Formula; Space group; Method; Result
beta-lithium phosphate; -; PBE; net spin moment 0.00 μ_B/atom
tetragonal AuCu2NaO4; P4_2/mmc; r²SCAN; "D_calc 7.84 g/cm³; crystal binding energy relative to isolated atoms 3.76 eV atom⁻¹"